Calculations on the P–vacancy complex in Pd (Fm3̄m, No. 225) (P at a site neighboring 8 Pd) with DFT (r2SCAN) (remark: run without spin, though r2SCAN would give the crystal moments) yield a shortest P-Pd distance of 2.33 Å and a distance of P from the nearest ideal Pd site (a vacated one) of 0.62 Å.